Calculated properties

Within r2SCAN+rVV10, the reaction Ta-O + H2 → Ta-H + H-O of one molecule with one Ta-O bond in amorphous Ta2O5 (at one 2.05 Å bond picked as typical, with the attacked Ta bonded to 6 O, and the leaving O to 3 Ta at angles of 108° and 124° to the bond, in the product) (remark: a learned potential made the glass; reducing the cations instead may be far more favourable; the attacked bond doesn't fully break) is found to have a d(Ta–O) between the attacked and leaving atoms of 2.27 Å, a distance between the attacked Ta and the attacking H of the molecule of 1.87 Å, an internuclear distance r between the attacking and transferred H atoms of the molecule of 3.30 Å and a leaving O–transferred H separation of 0.98 Å.